Calculated properties

Within r²SCAN, the (221) facet of CoNi2PtSi8 in P4/mmm (spin-restricted) is found to have a surface energy of 1.33 J/m².

Within r2SCAN+rVV10, the (20-21) surface of 2H-AuAlO2 in P63/mmc (remark: may be polar) is found to have a surface energy of 1.48 J/m².

The (010) facet of KLaSiO4 in Pnma was studied in r²SCAN (remark: may be polar), where its surface energy equals 0.96 J/m².

The (111) facet of Ti3Al in I4/mmm was studied in r²SCAN, where its surface energy equals 2.12 J/m².

The (21-30) surface of C14 HfAl2 in P63/mmc was studied in GGA-PBEsol, where its surface energy equals 1.86 J/m².

Within r²SCAN, the (111) facet of Sc2NiRu in Fm-3m is found to have a surface energy of 1.93 J/m².

Within GGA-PBEsol, the (111) facet of MgAuCd in F-43m is found to have a surface energy of 0.69 J/m².

The (001) facet of Bi23MoAs8Te24 in P1 was studied in r2SCAN+rVV10, where its surface energy equals 0.30 J/m².

The (110) facet of Ac2Pd6Si in P4mm was studied in r²SCAN, where its surface energy equals 1.18 J/m².

The (211) facet of pyrochlore Pb2Ta2O7 was studied in r2SCAN+rVV10, where its surface energy equals 0.88 J/m².

Within r²SCAN, the (0001) facet of Sn2NbVB4O6N4 in P312 is found to have a surface energy of 0.02 J/m².

Within r²SCAN, the (001) surface of LaMnSi in P4/nmm is found to have a surface energy of 0.62 J/m².

Within r²SCAN, the (010) surface of ZrSn in Cmcm is found to have a surface energy of 0.89 J/m².

The (103) facet of Zn2GeTe4 in I-4 was studied in r²SCAN, where its surface energy equals 0.39 J/m².

Within r²SCAN, the (210) surface of Ca3Ir4Ge13 in Pm-3n (remark: perhaps lowered by a distortion) is found to have a surface energy of 0.98 J/m².

The (11-20) facet of LaGe2 in P6/mmm was studied in r2SCAN+rVV10, where its surface energy equals 0.78 J/m².

The (105) facet of T′-La2CuO4 was studied in r2SCAN+U+rVV10 (remark: may be polar), where its surface energy equals 1.23 J/m².

The (10-11) facet of Chevrel-phase Mo3Se4 was studied in r²SCAN, where its surface energy equals 0.31 J/m².

The (0001) facet of Sc3HfN in P3m1 was studied in r²SCAN, where its surface energy equals 1.32 J/m².

Within r²SCAN, the (110) facet of zinc-blende MnN is found to have a surface energy of 1.40 J/m².

Within r²SCAN, the (01-12) facet of CaZr2N3 in P-3m1 is found to have a surface energy of 1.27 J/m².

Within r²SCAN, the (101) facet of Ni5Ir2Zn in P4/mmm is found to have a surface energy of 2.31 J/m².

Within r2SCAN+rVV10, the (10-14) facet of Ge4TeSe3 in R3m is found to have a surface energy of 0.33 J/m².

Within r²SCAN, the (100) surface of KTiO(OH)3 in P213 (remark: perhaps lowered by a distortion) is found to have a surface energy of 0.24 J/m².